DFT results

Q: What does optB88-vdW//rev-vdW-DF2 give for Zn(C₂H₅)(a) + RuOF₄(a) → Zn(C₂H₅)F(a) + RuOF₃(a) on a Ru(0001) surface (remark: the same calculation in rev-vdW-DF2 missed its lab check; a lower minimum lies just before the saddle)?
A: The transition-state energy relative to the separately adsorbed reactants is 0.11 eV.